Computed values

Compound  Case  Functional  Remark  Result
bare ruthenium(0001)  reaction C6H17N2Si* → CH2* + C5H15N2Si* at a full inhibitor layer of bis(dimethylamino)dimethylsilane (bound by SiMe2(NMe2)2 → SiC6H17N2* + ½ H2; 1.9 per nm²), 1.57 nm² surface unit cell  transition-state theory on optB88-vdW//r2SCAN+rVV10  r2SCAN+rVV10 missed its lab check on layers' densities and losses; faster ways of decomposing weren't searched; the product can fall back, so it assumes a further step that takes 1 s; the products may lie far above their lowest places; with estimated vibrations  log10 of the site-normalised net rate (s⁻¹) at 150 °C, parallel reactions not considered 3.2; log10 of the site-normalised net rate (s⁻¹) at 250 °C, parallel reactions not considered 2.5; log10 of the site-normalised net rate (s⁻¹) at 350 °C, parallel reactions not considered 2.0; log10 of the site-normalised net rate (s⁻¹) at 450 °C, parallel reactions not considered 1.6
Si(100)-(2×1), with one H on each dimer atom, carrying the product of Si-H* + Mo(NMe2)4 → Si-Mo(NMe2)3* + HNMe2  H2 adsorbed, 1.18 nm² surface unit cell  r2SCAN+rVV10  the precursor's own reaction is doubtful  d_min(H_molecule–Mo_surface) 1.87 Å; greatest lengthening of any hydrogen–hydrogen bond in the molecule upon adsorption 14 %
hydroxylated m-ZrO2(-111) with 4.5 bridging OH/nm²  reaction [C2H5O]* + MoCl5 → Cl* + [C2H5O]MoCl4 at a full inhibitor layer of ethanol (bound by EtOH + OH* → C2H5O* + H2O; 4.5 per nm²), less one molecule per cell,, at a gas pressure of 10 Pa, in a 1.33 nm² simulation cell  transition-state theory on HSE06-D3(BJ)//r2SCAN+rVV10  not checked against measurements; in the adsorbed product the ligand only bridges to the surface; no saddle was found; the products lie above the transition state; with estimated vibrations  log10 of the site-normalised net rate (s⁻¹) at 250 °C, parallel reactions not considered 4.1; log10 of the site-normalised net rate (s⁻¹) at 400 °C, parallel reactions not considered 4.1; log10 of the site-normalised net rate (s⁻¹) at 550 °C, parallel reactions not considered 4.0
wurtzite-type CoO(0001) surface with a bridging OH coverage of 5.7 nm⁻² (model of the native oxide of Co)  reaction O-H* + Hf(NMe2)4 → O-Hf(NMe2)3* + HNMe2 (Hf(NMe2)4 = tetrakis(dimethylamido)hafnium) at a full inhibitor layer of bis(dimethylamino)dimethylsilane (bound by SiMe2(NMe2)2 + H* → SiC4H12N* + C2H7N; 2.8 per nm²), less one molecule per cell,, 1.40 nm² surface unit cell  rev-vdW-DF2//r2SCAN+rVV10  not checked against measurements; this method nearly closes the oxide's gap  reaction energy from the separated reactants to the adsorbed products -0.26 eV; overall energy change of reaction from isolated reactants to isolated products -0.10 eV
bare W(110)  reaction C6H9* + H2O → BuCCH + OH* at a full inhibitor layer of 1-hexyne (bound by BuCCH → C6H9* + ½ H2; 5.4 per nm²), 1.48 nm² cell, gas at 10 Pa  transition-state theory on r2SCAN+rVV10  this method missed its lab check on layers' densities and losses; the loss may only thin the layer; with estimated vibrations  log10 of the site-normalised net rate (s⁻¹) at 150 °C, parallel reactions not considered -32.1; log10 of the site-normalised net rate (s⁻¹) at 250 °C, parallel reactions not considered -22.0; log10 of the site-normalised net rate (s⁻¹) at 350 °C, parallel reactions not considered -15.9; log10 of the site-normalised net rate (s⁻¹) at 450 °C, parallel reactions not considered -12.5
bare amorphous Al2O3  tricarbonyl(trimethylenemethane)ruthenium adsorbed on a full inhibitor layer of aniline (bound by aniline → C6H6N* + H*; 2.7 per nm²), 1.11 nm² cell, gas at 10 Pa  transition-state theory on r2SCAN+rVV10  not checked against measurements; one patch of a glass that a learned potential made; with estimated vibrations  base-10 logarithm of the equilibrium fractional coverage of the intact adsorbate at 250 °C, without reactions -5.0
bare cubic TaN(100), distorted  MoO2Cl2 adsorbed on a full inhibitor layer of pyridine (bound by pyridine → C5H4N* + ½ H2; 5.2 per nm²), 1.54 nm² cell  r2SCAN+rVV10  not checked against measurements; the adsorbed precursor is ionized, so this holds only at about one per cell; the ideal slab's distortion is peculiar to this cell; the reference layer relaxed to a lower form  E_ads of the molecule (negative = bound) -1.23 eV
chlorinated m-HfO2(-111) (2.3 terminal Cl/nm², 6.9 bridging Cl/nm²)  reaction Cl* + Hf(NMe2)4 → NMe2* + HfCl(NMe2)3 (Hf(NMe2)4 = tetrakis(dimethylamido)hafnium), 1.31 nm² surface unit cell  r2SCAN+rVV10  includes the strain of a crowded layer  r(N–Hf) for the bond formed, product structure 2.03 Å
a-SiO2 with a surface OH coverage of 4.1 per nm²  reaction O-H* + Ru(tmm)(CO)3 → O-Ru(CO)3(tmm·H)* (Ru(tmm)(CO)3 = tricarbonyl(trimethylenemethane)ruthenium) at a full inhibitor layer of benzoic acid (bound by PhCOOH + OH* → C7H5O2* + H2O; 3.4 per nm²), less one molecule per cell,, at a gas pressure of 10 Pa, in a 1.45 nm² simulation cell  transition-state theory on rev-vdW-DF2//r2SCAN+rVV10  not checked against measurements; one patch of a glass that a learned potential made; the product can fall back, so it assumes a further step that takes 1 s; the slab has a lower form; with estimated vibrations  log10 of the site-normalised net rate (s⁻¹) at 150 °C, parallel reactions not considered -25.0; log10 of the site-normalised net rate (s⁻¹) at 250 °C, parallel reactions not considered -23.0; log10 of the site-normalised net rate (s⁻¹) at 350 °C, parallel reactions not considered -21.6
hydroxylated (0001) surface of hexagonal La2O3 with 10.0 OH groups per nm²  reaction O-H* + HfCl4 → O-HfCl3* + HCl at a full inhibitor layer of aniline (bound by aniline + OH* → C6H6N* + H2O; 3.3 per nm²), at a gas pressure of 10 Pa, in a 1.20 nm² simulation cell  transition-state theory on ωB97M-V//r2SCAN+rVV10  not checked against measurements; from a constrained structure, not a true saddle; the slab has a lower form; the surface has many forms, and lower ones may exist; with estimated vibrations  log10 of the site-normalised net rate (s⁻¹) at 150 °C, parallel reactions not considered -9.1; log10 of the site-normalised net rate (s⁻¹) at 250 °C, parallel reactions not considered -7.2; log10 of the site-normalised net rate (s⁻¹) at 350 °C, parallel reactions not considered -5.9
clean NiSi(010) (Pnma setting, b the shortest axis)  reaction Hf(NEtMe)4 → HfC9H24N3* + C3H8N* (Hf(NEtMe)4 = tetrakis(ethylmethylamido)hafnium), 2.26 nm² surface unit cell  RPBE//r2SCAN+rVV10  not checked against measurements; the slab has a lower form  reaction energy from the separated reactants to the adsorbed products 0.42 eV
TiN(100) (clean surface)  Mo(CO)6 adsorbed on a full inhibitor layer of ethanethiol (bound by EtSH → C2H5S* + ½ H2; 5.0 per nm²), less one molecule per cell,, at a gas pressure of 10 Pa, in a 1.78 nm² simulation cell  transition-state theory on optB88-vdW//r2SCAN+rVV10  not checked against measurements; with estimated vibrations  base-10 logarithm of the equilibrium fractional coverage of the intact adsorbate at 250 °C, without reactions -7.4
amorphous Ta2O5 with 4.7 OH per nm², carrying the product of Ru(PhEt)(Et-chd) → RuC8H12* + C8H10* (and then C8H10 leaves to the gas)  reaction Ru(Et-chd)* + H2 → RuH(Et-chd·H)*, 1.27 nm² surface unit cell  r2SCAN+rVV10  one patch of a glass that a learned potential made; the path runs on past a lower product; the precursor's own reaction is doubtful; the slab has a lower form  r(H–C) for the bond formed, product structure 1.27 Å; r(Ru–H) for the bond formed, product structure 1.66 Å
bare copper(111)  reaction Ru(dmpd)2 → C14H21Ru* + H* (by C-H scission; Ru(dmpd)2 = bis(2,4-dimethylpentadienyl)ruthenium) at a full inhibitor layer of butanethiol (bound by BuSH → C4H9S* + ½ H2; 6.1 per nm²), less one molecule per cell,, at a gas pressure of 10 Pa, in a 1.48 nm² simulation cell  transition-state theory on r2SCAN+rVV10  not checked against measurements; a higher saddle may lie on the way; a surface atom is drawn up, over an unknown barrier; an unconfirmed saddle; with estimated vibrations  Arrhenius activation energy for reaction from the adsorbed state (250 °C) 3.71 eV; base-10 logarithm of the Arrhenius A factor for reaction from the adsorbed precursor state in s⁻¹ at 250 °C 14.4; log10 of the surface reaction rate constant relative to the adsorbed state, k in s⁻¹, T = 250 °C -21.4; decadic logarithm of the reaction probability per incident molecule at 250 °C -35.4
disordered RuO2 layer on Ru(0001), with 3.8 OH per nm² (a model of ruthenium's native oxide)  reaction Mo(NtBu)2(NMe2)2 → C12H29MoN4* + H* (by C-H scission; Mo(NtBu)2(NMe2)2 = bis(tert-butylimido)bis(dimethylamido)molybdenum), 1.57 nm² cell  RPBE//r2SCAN+rVV10  not checked against measurements; its electronic state is in doubt; one patch of a glass that a learned potential made  ΔE_rxn (separated reactants → adsorbed products, surface annealed) 1.15 eV
amorphous Si3N4 with 4.3 NH2 and 4.3 NH per nm², carrying the product of N-H* + Ru(cymene)(chd) → N-Ru(cymene)(chd·H)*  H2 adsorbed, 1.16 nm² cell  rev-vdW-DF2//r2SCAN+rVV10  not checked against measurements; one patch of a glass that a learned potential made; the reference surface relaxed to a lower form; the slab has a lower form  E_ads of the molecule (negative = bound) -0.10 eV